When Cr8Cu3AgSe16 (space group R3m, No. 160) is calculated with r2SCAN, the modulus of rigidity is 26.4 GPa, the Young's modulus is 71.2 GPa, the Poisson coefficient is 0.35, the ρ_calc is 5.75 g/cm^3, the bulk modulus B is 77.9 GPa and the AU is 0.02.